First-principles data

1. MnSn4 (I4/mmm): r2SCAN+rVV10 lightness L* 84, minimum ħω_p over polarizations 6.23 eV, Q_LSP (−ε′/ε″) at 1550 nm 1.21